DFT results

| Formula | Space group | Functional | Density [g/cm³] | Energy above competing phases [meV/atom] | Cohesive energy [eV/atom] | States at Fermi level [per eV per atom] |
|---|---|---|---|---|---|---|
| Li6Ti2B6F5 | R-3m, no. 166 | DFT (PBE) | 2.93 | 59 | 5.21 | 0.13 |
| Au3In | R-3m | r2SCAN meta-GGA | 15.94 | 7 | 3.30 | 0.31 |